DFT results

Crystal & Space group & System & experiment & Method & Remark & Static dielectric constant ε$_{0}$ \\
\hline
Mg$_{3}$SSe$_{2}$ & P3m1, trigonal & under uniaxial strain of -1.5% in the [11$\bar{2}$0] direction & - & PBE & - & 7.1 \\
M'-YTaO$_{4}$ & P2/c, monoclinic & - & - & PBE & - & 18.3 \\
cristobalite-like BPO$_{4}$ & - & under biaxial strain of -0.8% in the (001) plane & - & PBEsol & - & 4.9 \\
K$_{2}$PtC$_{2}$ & P$\bar{3}$m1, trigonal & - & - & PBE & doubtful & 13.9 \\
SrTiO3 & Amm2 & +3% uniaxial strain along [001], other dimensions held & unstrained SrTiO3 (cubic, Pm-3m): static permittivity 320 (298 K) & PBE & - & 110.4 \\
tetragonal BiOI & P4/nmm, tetragonal & - & - & PBE+D3(BJ) & - & 44.0 \\
TaSbO$_{5}$ & Pm, monoclinic & under biaxial strain of -4.5% in the (001) plane & - & PBEsol & - & 14.7 \\
NaLi$_{7}$O$_{4}$ & P$\bar{4}$3m, cubic & - & - & PBE & - & 9.4 \\
CdZn$_{3}$S$_{2}$Se$_{2}$ & R3m, rhombohedral & under biaxial strain of +1.2% in the (11$\bar{2}$0) plane & - & r2SCAN & - & 9.5 \\
1T-HfS$_{2}$ & P$\bar{3}$m1, trigonal & shear strain of +2.25% between the [1$\bar{1}$00] and [0001] directions & unstrained HfS2 (CdI2 type, P-3m1): static permittivity 20.5 (in the basal plane, 298 K, from oscillator fit to reflectance, infrared reflectance) & PBE+D3(BJ) & - & 30.2 \\
TiSi$_{2}$C$_{3}$ & I$\bar{4}$m2, tetragonal & - & - & PBE & doubtful & 16.3 \\
YAl2N3 & P3m1 & - & - & PBEsol & - & 11.6 \\
CdZnS$_{2}$ & P$\bar{4}$m2, tetragonal & under biaxial strain of +2.25% in the (001) plane & - & PBEsol & - & 9.8 \\
Pb2HfTiO6 & P4mm & +0.75% biaxial strain in the (100) plane & - & PBE & - & 101.2 \\
zinc-blende CdS & F-43m & - & CdS (P63mc): static permittivity 9.1 & PBEsol & doubtful & 10.0 \\
In2ClBr & R-3m & - & - & PBEsol & doubtful & 31.4 \\
LiCuS & F-43m & at 8 GPa & - & r²SCAN+D3(BJ) & - & 8.7 \\
PbZnSSe & Pmm2, orthorhombic & - & - & PBE & - & 12.7 \\
ScLuO$_{3}$ & P3m1, trigonal & - & - & PBEsol & - & 21.5 \\
NaMgBO$_{3}$ & C2/c, monoclinic & under uniaxial strain of -0.5% in the [100] direction & - & PBE & - & 8.6 \\
Mg5ZnO6 & P2/m & - & - & PBE & - & 12.7 \\
HfGe$_{2}$SiO$_{8}$ & P2, monoclinic & - & - & PBE & - & 18.4 \\
Sc$_{2}$InN$_{3}$ & P$\bar{3}$m1, trigonal & under biaxial strain of +2% in the (10$\bar{1}$0) plane & - & r2SCAN & - & 51.5 \\
Si$_{2}$N$_{2}$O & Cmc2$_{1}$, orthorhombic & under uniaxial strain of -1.2% in the [010] direction & unstrained Si2N2O (Cmc21): static permittivity 4.8 (ceramic, at 10 GHz) & PBE & - & 6.2 \\